Calculated properties

## příbramite (copper antimony diselenide) (space group No. 62), +1.5% equibiaxial strain in (001)
DFT-PBE results
total energy per atom referenced to zero strain: 2.035 meV/atom
avg. in-plane stress (+ = tension): 0.938 GPa
directionally averaged hole effective mass (harmonic mean): 1.358 m0

## TiGeSi2O8 (space group P3m1), on the lattice of SnGeSi2O8
PBE0 results
calculated minimum direct band gap: 6.877 eV

## NbAlN2 (space group P-3m1), +1.2% biaxial strain in the (0001) plane
MACE-MPA-0 (machine-learned potential) results
lowest Γ-point phonon frequency excluding acoustic modes (imaginary reported as negative): 144.3 cm^-1

## Sb4SSeTe4 (space group No. 12), under 4 GPa pressure
PBE+D3(BJ) results
calculated band-gap energy: 0.00 eV